First-principles data

ordered Sn₀.₅Ge₀.₂₅Si₀.₂₅ [No. 156] by PBE → minimum optical phonon frequency ω_min at the Γ point (imaginary modes negative) 39.41 1/cm
wurtzite InSb by PBE → minimum optical phonon frequency ω_min at the Γ point (imaginary modes negative) 29.63 1/cm
GeNiRe [No. 216] by PBEsol (remark: doubtful: differences from other cells or methods may come from unequal k-meshes, smearings or other settings) → minimum optical phonon frequency ω_min at the Γ point (imaginary modes negative) 155.6 1/cm
CaO₃Ti [No. 99] by r2SCAN+D3(BJ)-ATM → minimum optical phonon frequency ω_min at the Γ point (imaginary modes negative) 135.2 1/cm, mean electronic dielectric constant ε∞ 5.037, n∞ (orientational average) 2.244, birefringence n∥ − n⊥ relative to the optic axis -0.103 [experiment: CaO3Ti (perovskite, Pnma): electronic permittivity = 6.3; CaO3Ti (perovskite, optically isometric): refractive index = 2.38 (at 589 nm, stabilised by a few per cent calcium aluminate in solid solution); CaO3Ti (perovskite, orthorhombic, Pnma): size of the birefringence = 0.002 (single crystal, at 589 nm)]